Simulation summary

Task: estimate the EAM (force field) result for Co2FeAl (space group Cmmm, orthorhombic).
Answer: E − E(Cmmm order, 50% unlike pairs) 12.88 meV per atom